Calculated properties

Formula  Symmetry  Case  Functional  Remark  Result
bcc molybdenum  -  molybdenum-vacancy-assisted migration of molybdenum-site zirconium, path: the lowest for long-range travel  PBEsol  this method missed its lab check  lowest principal value of the elastic dipole difference, saddle point minus orientation-averaged ground state (positive = expansive) -4.5 eV; intermediate principal component of the activation elastic dipole, saddle point minus orientation-averaged ground state (positive if it expands the crystal) 1.3 eV; maximum eigenvalue of the elastic dipole difference P$_{saddle}$ − ⟨P$_{gs}$⟩, with ⟨ ⟩ the average over orientations (positive = expansive) 2.8 eV
anatase TiO$_{2}$:Sn (1 Sn_Ti per 8 f.u.)  -  (101) film at -2% biaxial strain, space group Cm, the ideal anatase cell's axes  LDA  not checked against measurements  length of lattice vector a 3.796 Å; lattice constant b 3.683 Å; c-axis lattice constant 9.602 Å; cell volume per formula unit 33.52 Å^3; greatest deviation of any interaxial angle from 90° 2.6 deg
B substitution for Si at the (114)[1$\bar{1}$0] symmetric tilt GB in C11b-type WSi$_{2}$  -  one solute atom per 0.82 nm²  PBEsol  not checked against measurements  Rice-Wang change in work of separation per solute atom, solute left in its as-cleaved position (negative if embrittling) 0.51 eV
Al$_{3}$Pd$_{2}$  P$\bar{3}$m1  aluminum on the palladium site ($\mathrm{Al_{Pd}}$)  r2SCAN + dilute-defect thermodynamics  not checked against measurements  low-temperature effective formation energy at exact stoichiometry 0.66 eV
Ta  Im-3m  free-standing 1.17 nm thick (110) film, 5 atomic layers, with 6.5 N atoms/nm² adsorbed in an ordered layer on the top face, 300 K, current along [1-1-1]  PBEsol on rescaled r2SCAN geometries  not checked against measurements  ballistic conductance per unit width 15.4 G₀/nm; ballistic conductance per unit cross-sectional area 1.03 ×10¹⁵ S/m²; specific ballistic conductance (G/A) divided by its bulk value 0.571; σ/σ$_{bulk}$ in the constant relaxation time approximation with τ = τ$_{bulk}$ 0.331; ballistic conductance relative to the clean film along the same crystal direction 0.771
In-Ga-Zn oxide (amorphous, 1:1:4 metal atomic ratio)  -  O atom (bonded to 1 Ga and 3 Zn; 3.96 Å from the defect) at an O vacancy holding one H (charge -1; as H on metal; the missing O was bonded to 1 In, 1 Ga and 2 Zn; nearest metals Zn at 1.6 Å, In at 1.6 Å, Zn at 2.1 Å, Zn at 2.4 Å and Ga at 2.9 Å)  r²SCAN  such values missed their lab check; a learned potential made the glass; it may ionize in a larger cell; metals trap two of the electrons, and in HSE06 such forms are almost never as stable as charge +1  nuclear quadrupole coupling constant C_Q of ¹⁷O -3.00 MHz; asymmetry parameter of the nuclear quadrupole interaction 0.62
peroxide-type STH defect (q = +2) in a-In$_{2}$O$_{3}$  -  -  DD-PBE0  a learned potential made the glass; not checked against measurements, and a related check on crystals missed  standard deviation σ of the defect transition level between charge states +2 and 0, over sites at the VB top 0.06 eV; inter-site SD of the +2/0 charge transition level (CTL) with respect to E$_{VBM}$, for sites at the top of the VB 0.09 eV
gas-phase reaction SiHBr3 → SiBr2 + HBr  -  -  transition-state theory on r2SCAN-D4//PBE0-D3(BJ) with Lindemann falloff  the same calculation in ωB97M-V missed its lab check on main-group rates  log10 of the rate coefficient in s⁻¹ at 300 °C with N$_{2}$ as bath gas at 100 Pa -7.5
otherwise H-covered 4H-SiC(0001)  -  reaction C3H8(g) → CH(CH3)2* + H* (dissociative adsorption) at two neighbouring top atoms (bare Si and bare Si), 0.98 nm² cell  RPBE//r2SCAN+rVV10  not checked against measurements; its electronic state is in doubt  E$_{ads}$ before reaction (negative = bound) 0.13 eV; energy of reaction, from isolated reactants to product -1.33 eV
α-cristobalite SiO2(101) with 4.9 single silanols per nm²  -  reaction O-SiMe2(NMe2)* + H → O-SiMe(NMe2)(CH2)* + H2 (hydrogen abstraction by a radical; following O-H* + SiMe2(NMe2)2 → O-SiMe2(NMe2)* + HNMe2; the grafted Si is bonded to one O of the surface), 1.63 nm² cell  rev-vdW-DF2//r2SCAN+rVV10  not checked against measurements  E$_{ads}$ before reaction (negative = bound) -0.09 eV; overall reaction energy, from separated reactants to separated products -0.16 eV; reaction energy from separated reactants to adsorbed products, before desorption -0.23 eV; energy needed to release the adsorbed product into the gas phase 0.08 eV
N on O's site in amorphous In-Zn oxide (In:Zn = 1:1)  -  at an O site originally bonded to Zn at 1.93 Å, In at 2.11 Å, In at 2.13 Å, In at 2.62 Å, Fermi level at the conduction band minimum, against ½N2 and ½O2  DD-PBE0  a learned potential made the glass; not checked against measurements, and a related check on crystals missed; one site in one model  charged-state formation energy (q = +1) 5.57 eV; charged-state formation energy (q = -1) 3.76 eV
a free-standing (001) film of 2 cation layers cut from tetragonal (P42/nmc) Hf0.5Zr0.5O2  -  indexed on a 3.6 × 3.6 × 5.2 Å cell, Hf and Zr in alternate planes, bare, held to its symmetry  HSE06 on r2SCAN+rVV10 geometries  this method missed its lab check; keeps its phase only while its symmetry is held; the k-mesh can miss a band edge  depth of the bulk valence band maximum below the average of the two surface vacuum levels 8.20 eV